r²SCAN+U gives Cs4KLiFe2F12 (space group R-3m) an occupation n_2p per F atom of 5.8 and an occupied F 2p band center relative to the valence band maximum of -1.83 eV.

r²SCAN+rVV10 gives CH4AgClN2S (space group Pbca, No. 61) an occupation n_1s per H atom of 0.5, an occupied H 1s band center relative to the valence band maximum of -8.79 eV, an occupation n_3p per S atom of 4.4, an occupied S 3p band center relative to the valence band maximum of -3.15 eV, an occupation n_3p per Cl atom of 5.7 and an occupied Cl 3p band center relative to the valence band maximum of -2.26 eV.

r²SCAN gives Zr3RhPt2Zn2Al (space group Amm2, No. 38) an occupation n_3d per Zn atom of 9.9, a centre of gravity of the occupied Zn 3d states with respect to the Fermi energy of -7.24 eV, an occupation n_3p per Al atom of 2.4 and a centre of gravity of the occupied Al 3p states with respect to the Fermi energy of -3.14 eV.

r²SCAN predicts that Nb5Pd4Pt (space group P4/mmm, No. 123) has an occupation n_4d per Nb atom of 4.2, a centre of gravity of the occupied Nb 4d states with respect to the Fermi energy of -2.27 eV, an occupation n_4d per Pd atom of 9.1, a centre of gravity of the occupied Pd 4d states with respect to the Fermi energy of -3.72 eV, an occupation n_5d per Pt atom of 8.8 and a centre of gravity of the occupied Pt 5d states with respect to the Fermi energy of -4.23 eV.

r²SCAN predicts that Co2PdGe2 (space group P4/mbm, No. 127) has an occupation n_4p per Ge atom of 2.9 and a centre of gravity of the occupied Ge 4p states with respect to the Fermi energy of -4.57 eV.

r²SCAN gives Y2MnNi3Ga4 (space group P-4m2) an occupation n_4d per Y atom of 2.1, a centre of gravity of the occupied Y 4d states with respect to the Fermi energy of -2.42 eV, an occupation n_3d per Mn atom of 5.5, a centre of gravity of the occupied Mn 3d states with respect to the Fermi energy of -3.03 eV, an occupation n_3d per Ni atom of 8.9 and a centre of gravity of the occupied Ni 3d states with respect to the Fermi energy of -1.87 eV.

r²SCAN predicts that Zr6RhZn (space group R-3, No. 148) has an occupation n_4d per Zr atom of 3.2, a centre of gravity of the occupied Zr 4d states with respect to the Fermi energy of -1.51 eV, an occupation n_4d per Rh atom of 8.2, a centre of gravity of the occupied Rh 4d states with respect to the Fermi energy of -2.89 eV, an occupation n_3d per Zn atom of 9.9 and a centre of gravity of the occupied Zn 3d states with respect to the Fermi energy of -6.91 eV.

r²SCAN+rVV10 gives CdInF3 (space group C2/m, No. 12) an occupation n_4d per Cd atom of 10, an occupied Cd 4d band center relative to the valence band maximum of -8.24 eV, an occupation n_5s per In atom of 1.5, an occupied In 5s band center relative to the valence band maximum of -2.63 eV, an occupation n_5p per In atom of 0.8 and an occupied In 5p band center relative to the valence band maximum of -4.04 eV.